DFT results

Q: What does r2SCAN+U give for Mn2ClF3 (space group Imm2)?
A: The average volume per atom is 15.6 Å^3/atom.

Task: estimate the r2SCAN result for Mn6FeCo3 (space group P4/nmm).
Answer: largest atom-resolved magnetic moment 3.74 μB, saturation magnetisation μ_0M_s 0.00 T, abs(P(E_F)) 0.0 % and energy of the lowest non-ferromagnetic order relative to the ferromagnetic state -131 meV per magnetic atom

Q: What does r2SCAN+U give for Mn3Fe2O2F8 (space group P4_2/mnm)?
A: The density is 4.20 g/cm³ and the energy relative to competing phases is 30 meV per atom.

Q: What does r2SCAN+U give for Cs2MnP2O7 (space group Cm)?
A: The average volume per atom is 20.1 Å^3/atom.